[LAK with a full core hole on r²SCAN geometries] InGaZnO4 (amorphous, quench rate = 270 K/ps), O atom (neighbours Zn at 1.92 Å (which has 4 O), Zn at 1.95 Å (4 O), Zn at 1.99 Å (4 O), Zn at 2.03 Å (4 O); 3.13 Å from the defect) at an O vacancy (charge +2; the missing O was bonded to 2 In and 2 Zn; nearest metals In at 2.2 Å, In at 2.4 Å, Zn at 2.7 Å, Zn at 2.9 Å and Zn at 3.1 Å), broadening width 1 eV, energies corrected to reproduce the experimental peak in ZnO (remark: such values missed their lab check; a learned potential made the glass): O K-edge absorption onset at a cross section of 0.25 Mb = 532.42 eV, O K-edge absorption centroid position in the 528–548 eV window = 538.49 eV, O K-edge XAS peak position (1st of 2 peaks) = 534.7 eV, hν at the 2nd of 2 O K-edge absorption maxima = 541.0 eV